compound	case	method	remark	change in the cell's outward dipole (with N in the second atomic layer, from the slab with N in the eighth atomic layer) [e Å]	change in the cell's outward dipole (with N in the third atomic layer, from the slab with N in the eighth atomic layer) [e Å]
H-covered diamond(111)	neutral N atom on C's site, 0.88 nm² surface cell	r2SCAN+rVV10	a carrier lies partly on the slab's underside; includes a rearrangement of the surface	-0.08	-0.23